B1 niobium(IV) carbide / PBEsol / crystallographic density Dx 7.926 g cm⁻³ / mean NN distance 2.223 Å / a-axis lattice constant 4.447 Å / average Nb-site bond length (6 nearest neighbors) 2.223 Å [expt.: density 7.78 g/cm³ (theoretical density), a = 4.471 Å (before irradiation)]
ZrTaMo4 (space group Cmmm) / r2SCAN / atomic volume 16.9 Å³ per atom
tetragonal Pd₂Co₃Pt₂Ni (space group I-4m2, No. 119), +0.75% biaxial strain in the (100) plane / PET-OMat-S (machine-learned potential) / atomic volume 13.4 Å³ per atom
SnSeO (space group P31) / mBJ / computed Eg (direct) 2.290 eV
SrCu2GeSe4 (space group P3221) / r2SCAN / lowest photon energy hν with α ≥ 10 μm⁻¹ 1.698 eV / 589 nm reflectivity 31.10 % / refractive index n (λ = 589 nm) 2.975 / refractive index n (λ = 193 nm) 2.174 / extinction coefficient at 193 nm 1.833
orthorhombic ordered Sn₀.₅Ge₀.₅O₂ (space group Cmmm, No. 65), +2.4% biaxial strain in the (100) plane, other dimensions held / sX-LDA / computed band gap Eg 2.24 eV
C4H4N8 (space group P21/c), at 6 GPa / HISS / computed Eg (direct) 3.504 eV
cubic Hf₄Se (space group Pm-3m, No. 221) / SCAN+rVV10 / atomic volume 23.0 Å³ per atom